Computed values

amorphous multicomponent oxide with In, Ga and Zn cations in a mole ratio of 5:1:6, O atom (bonded to 2 In and 1 Zn; to 3 In and 1 Zn without the defect; 3.24 Å from the defect) at an O vacancy (charge 0; the missing O was bonded to 3 In; nearest metals In at 1.5 Å, In at 2.2 Å, In at 2.6 Å, In at 3.5 Å and Zn at 3.5 Å); HSE06 on r2SCAN geometries (remark: such values missed their lab check; a learned potential made the glass; includes a lasting rearrangement of the glass); ¹⁷O C_Q: 2.08 MHz
4H-SiC (P6_3mc), S dopant on a C site paired with a Ga dopant on a Si site, 4H polytype, charge 0, spin 1/2, on the hexagonal site of C and the hexagonal site of Si, about C1 symmetry, nucleus: C with 4 Si at 1.84 to 1.89 Å, 1.84 Å from the atom with the most spin; DD-PBE0 on HSE06 geometries (remark: may not be the lowest state of this charge; the cell is far too small for this state; sensitive to the k-mesh); ∫(ρ↑ − ρ↓) dV over the atom's Voronoi cell: 0.015 electrons
amorphous InGaZnO4 slab bearing 6.9 OH per square nanometer of surface, band of the O-H stretch of OH bonded to Ga and In (one mode per cell) at the reacting site before the step O-H* + O-HfCl3* → (O)2HfCl2* + HCl (earlier: HfCl4 binds at O-H and loses Cl as HCl), 1.2 nm² cell; DFT (PBEsol) (remark: not checked against measurements; one small patch, and a learned potential made the glass); IR intensity per cell from the dynamic dipole normal to the surface: 23 km/mol
the aqueous cleavage of the Si-N bond of SiF3-NHSiH3 (a cluster model of silicon nitride) by F⁻, 2 further explicit waters, etchant at 1 mol/L, associative path; PBE0-D3(BJ)/SMD//B3LYP-D4 (remark: this method missed its lab check; in ωB97M-V/SMD it lies below a neighboring minimum, so is no barrier from that side); Gibbs free energy change ΔG on going from the separated reactants to the second TS (Si–O bond formation) at 25 °C: 0.1 kJ mol⁻¹